Computed values

Crystal; Symmetry; Case; Functional; Theoretical VBM–CBM gap [eV]; experiment
VNbAs2P2; Cm, monoclinic; with the lattice vectors of TaNbAs2P2; PBEsol+DMFT; 0.00; -
monoclinic arsenic selenide; -; uniaxial strain ε = -3% along [001]; MN15-L; 1.77; unstrained As2Se3 (P21/c): band gap 1.8 eV
ordered GeAs0.25P0.75; I4mm, tetragonal; -; HSE06; 0.00; -
ordered Ba2Al0.5Ga1.5O5; Fmm2, orthorhombic; -; DD-RSH-CAM; 4.04; -
Mo4Ru; I4/m, tetragonal; -; HSE06; 0.00; -
Cd2Sn2As2BiSb; C2; +1.2% uniaxial strain along [100]; PBE0; 0.56; -
GaAl2P3; P3m1; at 2 GPa; PBEsol; 1.38; -
Rb4AuCl3; Cmmm; -; WC; 3.47; -
Y3Sc2InN6; C2/m, monoclinic; -; HSE06; 1.67; -
TeS2; C2; +3.6% biaxial strain in the (100) plane; LDA; 0.62; -
GaAsO4 (gallium orthoarsenate); F-43m, cubic; -; AM05; 3.00; -
Ga2AlAs3; C222_1, orthorhombic; -; DD-RSH-CAM; 1.88; -
C3S2 (carbon subsulfide); Cmce, orthorhombic; P = 2 GPa; r2SCANh; 2.24; -
NbPt2Al; P4/mmm, tetragonal; -; WC; 0.00; -
Cr3WSb8; P422; -3.6% biaxial strain in the (110) plane, other dimensions held; LDA; 0.00; -
CdGa2Te4 (cadmium gallium telluride); P-42m, tetragonal; -; BLYP; 0.59; -
SrCaAgSb; F-43m, cubic; -; GW (G₀W₀@r2SCAN); 0.22; -
Ge2N2O; Cmc2_1, orthorhombic; ε = +2% along [010], all other strain components zero; HISS; 5.34; -
WRh2Al; P4/mmm, tetragonal; -; r2SCAN+rVV10+SOC; 0.00; -
ordered KZnP0.5As0.5; P-6m2, hexagonal; -; M06-SX; 1.32; -
WAlO4; C2/m; +0.5% biaxial strain in the (010) plane; DD-r2SCANH; 2.84; -
YSi2 (yttrium disilicide); Fddd, orthorhombic; -; BEEF-vdW; 0.00; YSi2 (phase not stated): band gap 0 eV (metallic, no gap)
CaTiO3 (calcium titanium oxide); R-3, rhombohedral; with the lattice vectors of CaZrO3; PBEsol+U; 3.45; CaTiO3 (Pnma): band gap 3.4 eV (n-type)
half-Heusler VFeSb; -; -; HSEsol+SOC; 1.38; -